Simulation summary

- Cd2Pb2BiAs3 (C2): r2SCAN mean distance between the lead site and the 4 closest atoms 2.802 Å